{"formula": "Cs6OBr4", "sg": "R-3c", "case": "-1.5% biaxial strain in the (10-10) plane", "xc": "DFT (PBEsol)", "lattice constant c [Å]": 16.96, "density [g/cm³]": 4.187, "mean distance to the nearest neighbour [Å]": 3.109, "shortest distance from Cs to its first shell of neighbours [Å]": 2.833, "longest distance from Cs to its first shell of neighbours [Å]": 2.855, "strain normal to the (10-10) plane [%]": 1.216}
{"formula": "NiRu", "sg": "P4/mmm", "case": "uniaxial strain ε = +3% along [100]", "xc": "DFT (PBEsol)", "lattice constant c [Å]": 3.572, "density [g/cm³]": 11.05, "mean distance to the nearest neighbour [Å]": 2.548, "shortest distance from Ni to its first shell of neighbours [Å]": 2.548, "longest distance from Ni to its first shell of neighbours [Å]": 2.639, "mean transverse strain [%]": -1.068}
{"formula": "AlAuO2", "sg": "P3m1", "xc": "DFT (PBEsol)", "remark": "doubtful", "lattice constant c [Å]": 6.653, "mean distance from the Au site to its 4 nearest neighbours [Å]": 2.442}
{"formula": "ordered Ba0.8Ca0.2O", "sg": "I4/mmm", "case": "(100) in-plane biaxial strain of -0.8%", "xc": "DFT (PBE)", "lattice constant c [Å]": 27.29, "density [g/cm³]": 5.392, "mean distance to the nearest neighbour [Å]": 2.563, "shortest distance from Ba to its first shell of neighbours [Å]": 2.548, "longest distance from Ba to its first shell of neighbours [Å]": 3.042, "strain normal to the (100) plane [%]": 0.556}
{"formula": "AlGa2InO6", "sg": "R3", "case": "uniaxial strain ε = -3% along [1-100]", "xc": "DFT (PBE)", "lattice constant c [Å]": 13.92, "density [g/cm³]": 6.027, "mean distance to the nearest neighbour [Å]": 1.938, "shortest distance from Al to its first shell of neighbours [Å]": 1.899, "longest distance from Al to its first shell of neighbours [Å]": 1.972, "mean transverse strain [%]": 0.979}
{"formula": "Cu2Pt2Co", "sg": "R3m", "case": "uniaxial strain ε = +1.5% along [11-20]", "xc": "DFT (PBEsol)", "lattice constant c [Å]": 31.43, "density [g/cm³]": 14.71, "mean distance to the nearest neighbour [Å]": 2.569, "shortest distance from Pt to its first shell of neighbours [Å]": 2.591, "longest distance from Pt to its first shell of neighbours [Å]": 2.705, "mean transverse strain [%]": -0.465}
{"formula": "ZrHfGe2O8", "sg": "I-4", "case": "uniaxial strain ε = +0.5% along [110]", "xc": "DFT (PBE)", "lattice constant c [Å]": 10.63, "density [g/cm³]": 7.043, "mean distance to the nearest neighbour [Å]": 1.854, "shortest distance from Zr to its first shell of neighbours [Å]": 2.148, "longest distance from Zr to its first shell of neighbours [Å]": 2.292, "mean transverse strain [%]": -0.165}
{"formula": "Sn2CdMgO6", "sg": "R3", "case": "(11-20) in-plane biaxial strain of +1.5%", "xc": "DFT (PBE)", "lattice constant c [Å]": 14.87, "density [g/cm³]": 6.091, "mean distance to the nearest neighbour [Å]": 2.098, "shortest distance from Mg to its first shell of neighbours [Å]": 2.098, "longest distance from Mg to its first shell of neighbours [Å]": 2.287, "strain normal to the (11-20) plane [%]": -1.123}
{"formula": "GaV3Ta3Ge", "sg": "R3", "case": "(10-10) in-plane biaxial strain of +0.75%", "xc": "DFT (PBEsol)", "lattice constant c [Å]": 8.517, "density [g/cm³]": 11.52, "mean distance to the nearest neighbour [Å]": 2.529, "shortest distance from V to its first shell of neighbours [Å]": 2.452, "longest distance from V to its first shell of neighbours [Å]": 3.148, "strain normal to the (10-10) plane [%]": -1.134}
{"formula": "tetragonal perovskite TiPbO3", "xc": "DFT (r2SCAN)", "remark": "doubtful", "lattice constant c [Å]": 4.485, "lab value": "a = 3.902, c = 4.147 Å (tetragonal)"}
{"formula": "AlGaInScS6", "sg": "R3", "case": "(11-20) in-plane biaxial strain of -1.5%", "xc": "DFT (PBE)", "lattice constant c [Å]": 16.86, "density [g/cm³]": 3.771, "mean distance to the nearest neighbour [Å]": 2.450, "shortest distance from Ga to its first shell of neighbours [Å]": 2.425, "longest distance from Ga to its first shell of neighbours [Å]": 2.585, "strain normal to the (11-20) plane [%]": 1.447}
{"formula": "Si3Ge2Sn", "sg": "P3m1", "case": "(10-10) in-plane biaxial strain of -2.4%", "xc": "DFT (PBEsol)", "lattice constant c [Å]": 9.665, "density [g/cm³]": 4.317, "mean distance to the nearest neighbour [Å]": 2.395, "shortest distance from Ge to its first shell of neighbours [Å]": 2.404, "longest distance from Ge to its first shell of neighbours [Å]": 2.528, "strain normal to the (10-10) plane [%]": 1.623}